Calculated properties

## layered hexagonal GaN co-doped with 16.7 cat% Be and 16.7 cat% Hf, held flat, stress-free, one quasi-random Ga32Be8Hf8N48 cell
DFT (LDA) results
remark: not checked against measurements
unit-cell dimension a: 3.276 Å
c-axis lattice parameter: 4.676 Å